the reaction H2* → 2 H* on Ru(0001) precovered with 1.3 chd per nm², 1.59 nm² cell, chd: 1,3-cyclohexadiene by harmonic transition-state theory on rev-vdW-DF2 (remark: this method missed its lab check on clean surfaces' barriers; the search may have missed a lower arrangement of the layer) → log10(kf/s⁻¹) at 200 °C 12.7, log10(kf/s⁻¹) at 300 °C 12.8, log10(kf/s⁻¹) at 400 °C 12.9, log10 kb (s⁻¹ per site, unit coverages) at 300 °C 7.2, log10 of the reactive uptake coefficient at 300 °C, excluding site blocking by the layer 0.0
dissociation step *Mo(CH3)Cl → *MoCl + *CH3 on the (321) facet of Mo by harmonic transition-state theory on optB88-vdW//rev-vdW-DF2 (remark: the same calculation in rev-vdW-DF2 missed its lab check on barriers) → log10(kf/s⁻¹) at 200 °C 10.9, log10(kf/s⁻¹) at 300 °C 11.3, log10(kf/s⁻¹) at 400 °C 11.5, log10 kb (s⁻¹ per site, unit coverages) at 300 °C 7.5